r²SCAN on HSE06 geometries run on monoclinic ZrO2, F dopant on an O site next to a Hf dopant on a Zr site, charge 0, spin 1/2, on the O site with 3 Zr at a mean 2.09 Å, about C1 symmetry, nucleus: Hf with 6 O at 2.04 to 2.24 Å and 1 F at 2.12 Å, part of the defect, 4.18 Å from the atom with the most spin (remark: hardly checked against measurements for such a metal; the isotropic part lacks core polarization) finished: A_iso(¹⁷⁷Hf) = -0.94 MHz, axial part (A∥ − A_iso)/2 of the ¹⁷⁷Hf hyperfine tensor = -0.07 MHz
r²SCAN on r²SCAN+rVV10 geometries run on bare Ir(111), surface Ir atom (bonded to 9 Ir, and to C of the adsorbate; 0.2 Å above the adsorbate-free surface's top heavy atom) beside the adsorbed product of the step Ni(CO)4 → Ni(CO)3* + CO*, coverage 0.98 per nm² (remark: the product may have lower forms) finished: ground-state q_Bader(Ir) = 0.09 e, Bader charge of Ir with the core hole (hole charge included) = -0.07 e
r2SCAN run on cubic AlAs, vacancy on the Al sublattice next to a vacancy on the As sublattice, charge 0, atom: As with 3 Al at 2.40 to 2.43 Å, 2.2 Å from the defect finished: As Bader charge q (ground state) = -1.80 e, change in As Bader charge relative to the perfect crystal = 0.19 e
rev-vdW-DF2 run on reaction Ni(EtCp)* → Ni(cyclo[C(CHCH3)CHCHCHCH])* + H* on Al-terminated Ni2Al3(10-11) (remark: this method missed its lab check) finished: activation energy (Ea) relative to the adsorbed reactant state = 1.09 eV